crystal, symmetry, functional, calculated energy band gap [eV]
ordered Cd0.5Zn0.5Te0.5S0.5, Pmm2, HSE06, 1.39